DFT results

Task: estimate the r²SCAN+rVV10 result for amorphous La40O60 (remark: a learned potential made the glass).
Answer: Cahill-Pohl minimum thermal conductivity at 300 K 0.65 W/(m K), Cahill-Pohl minimum thermal conductivity at high temperature 0.69 W/(m K), longitudinal speed of sound 4.18 km/s and transverse speed of sound 2.08 km/s

Task: estimate the r²SCAN+rVV10 result for amorphous 80TeO2–20WO3 (mol%) (remark: a learned potential made the glass).
Answer: harmonic heat capacity (100 K) 0.172 J/(g K), harmonic heat capacity (150 K) 0.239 J/(g K), harmonic heat capacity (200 K) 0.288 J/(g K), harmonic heat capacity (250 K) 0.325 J/(g K), harmonic heat capacity (300 K) 0.353 J/(g K) and harmonic heat capacity (400 K) 0.389 J/(g K)

Q: What does r²SCAN+rVV10 give for amorphous 92SiO2–8CaO (mol%) (remark: a learned potential made the glass; this method failed its lab check; its conductivities tend to be low)?
A: The Allen-Feldman thermal conductivity (600 K) is 1.18 W/(m K).

Q: What does HSE give for an interstitial C atom (C_i) in amorphous Al40O60 (remark: this method failed its lab check; a learned potential made the glass)?
A: The standard deviation over sites of the transition level above valence band (+2/0) is 0.40 eV, the standard deviation over sites of the transition level above valence band (-1/-3) is 0.29 eV and the standard deviation over sites of the transition level above valence band (0/-3) is 0.18 eV.

Q: What does HSE give for Re on W's site in amorphous WO3 (mean over sites) (remark: this method missed its lab check; a learned potential made the glass; only 2 of 6 sites gave a value)?
A: The vertical level above valence band (charge 0 to -1) is 3.59 eV and the vertical level below conduction band (charge 0 to -1) is 0.00 eV.

Q: What does r²SCAN give for amorphous Hf57Al37Zr6 oxide (remark: a learned potential made the glass)?
A: The static dielectric constant is 18.096.

Task: estimate the r²SCAN with HSE06's shift result for amorphous Sb50Ge13Te20Se17 (remark: a learned potential made the glass; this method failed a lab check: Tauc gap, between like materials).
Answer: theoretical Tauc gap 0.225 eV

Task: estimate the r²SCAN+rVV10 result for amorphous Si93N7 (ρ = 2.264 g/cm³) (remark: a learned potential made the glass).
Answer: Cahill-Pohl minimum thermal conductivity at 300 K 1.0 W/(m K), Cahill-Pohl minimum thermal conductivity at high temperature 1.3 W/(m K), longitudinal speed of sound 7.69 km/s and transverse speed of sound 4.54 km/s

Task: estimate the r²SCAN+rVV10 result for amorphous 29Al2O3–23.7La2O3–36.6HfO2–10.7ZrO2 (mol%) (remark: a learned potential made the glass).
Answer: electronic dielectric constant 3.86 and static dielectric constant 18.7

Q: What does r²SCAN+rVV10 give for amorphous Ge34Ga24Se42 (remark: a learned potential made the glass)?
A: The mean Born charge (Ga) is 2.48 e, the mean Born charge (Ge) is 0.83 e and the mean Born charge (Se) is -2.08 e.

Q: What does r²SCAN+rVV10 give for amorphous As30Sb15Ga5Se50 (remark: a learned potential made the glass)?
A: The harmonic heat capacity (500 K) is 0.293 J/(g K) and the harmonic heat capacity (600 K) is 0.294 J/(g K).

Q: What does r²SCAN+rVV10 give for an amorphous solid of 80.5% In2O3, 16.5% SnO2, 3.1% ZnO by moles (remark: a learned potential made the glass)?
A: The Cahill-Pohl minimum thermal conductivity at 300 K is 0.88 W/(m K), the Cahill-Pohl minimum thermal conductivity at high temperature is 0.98 W/(m K), the longitudinal speed of sound is 4.93 km/s and the transverse speed of sound is 2.43 km/s.